F at the (10-12)[1-210] symmetric tilt grain boundary in hcp Ru, substituting for Ru, 2.92 solute atoms per nm² by r²SCAN + Landauer transport (remark: this method missed its lab check on pure metals' clean boundaries; may not be converged) => Δγ_GB (specific resistance change from the clean GB) 0.139 fΩ m², specific resistance (resistance × area) 0.682 fΩ m², R̄ 54.3 %, Landauer–Büttiker conductance per unit area 0.7955 ×10¹⁵ S/m²
S-decorated Σ5 (310)[001] symmetric tilt grain boundary in bcc Mo, interstitial, 1.27 solute atoms per nm² by PBEsol + Landauer transport (remark: the same calculation in r2SCAN missed its lab check on pure metals' clean boundaries; may not be converged) => Δγ_GB (specific resistance change from the clean GB) 0.111 fΩ m², specific resistance (resistance × area) 0.749 fΩ m², R̄ 48.7 %, Landauer–Büttiker conductance per unit area 0.6496 ×10¹⁵ S/m²
O at the Σ17 (410)[001] symmetric tilt grain boundary in fcc Cu, interstitial, 3.79 solute atoms per nm² by LAK + Landauer transport (remark: the same calculation in r2SCAN missed its lab check on pure metals' clean boundaries; may not be converged) => Δγ_GB (specific resistance change from the clean GB) 0.547 fΩ m², specific resistance (resistance × area) 0.680 fΩ m², R̄ 43.5 %, Landauer–Büttiker conductance per unit area 0.6401 ×10¹⁵ S/m²